r²SCAN gives LaB4C4 (space group #187) ((0001) biaxial strain, ε∥ = +2.4%, ε⊥ = 0) a DOS within ~0.2 eV of EF of 0.432 states/eV per atom, an E(ε) − E(0) of 24.09 meV per atom and an average of the two in-plane principal stresses (tension taken as positive) of 11.76 GPa.